Simulation summary

We ran rev-vdW-DF2 on Ru substituting for one Ir atom at a depth of 0.3 Å in Al/Ir-terminated IrAl(110) (remark: this method missed its lab check on pure metals) and found that its substitution energy (Ru taken from solid Ru, Ir returned to solid Ir) is 0.75 eV and its segregation energy (from the like site 4.4 Å deep, negative if this site is favored) is 0.58 eV.
We ran LAK on β1-V2H (geometry optimized at the r²SCAN level, axis convention b < a < c) (remark: the lattice has imaginary phonons at 295 K in one or more functionals) and found that its product ρλ of resistivity and mean free path (constant mean free path, from the conductivity's mean over directions) is 7.05 ×10⁻¹⁶ Ω m².
We ran r2SCAN molecular dynamics on the recoil ejection of S from the surface of WS2 in the monolayer limit (kick 25° from the outward normal at a random open azimuth to the S atom, which has 3 S-W bonds to the surface and is outermost, 1.39 nm² cell at 0 K, one trajectory after a recoil of 6.614 eV) and found that its kinetic energy of the S along the normal (at 10.34 fs) is 3.85 eV, its kinetic energy of the S along the normal (at 21.75 fs) is 1.91 eV, its kinetic energy of the S along the normal (at 43.32 fs) is 0.45 eV, its kinetic energy of the S along the normal (at 77.3 fs) is 0.25 eV, its kinetic energy of the S along the normal (at 124.01 fs) is 0.18 eV and its kinetic energy of the S along the normal (at 174.97 fs) is 0.13 eV.
When the elementary step Si2H6* → SiH3SiH2* + H* on F-covered Mo(110) with 10.7 preadsorbed F atoms per nm² (1.12 nm² surface supercell) is calculated with harmonic transition-state theory on optB88-vdW//rev-vdW-DF2 (remark: the same calculation in rev-vdW-DF2 missed its lab check on clean surfaces' barriers; the layer rearranges into a higher form than its reference, and a lower one may exist; an adsorbed state may be short-lived; it may split as it lands; the layer has a lower arrangement that the search missed), the log10 of the forward rate constant in s⁻¹ (200 °C) is 11.1, the log10 of the forward rate constant in s⁻¹ (300 °C) is 11.3 and the log10 of the forward rate constant in s⁻¹ (400 °C) is 11.4.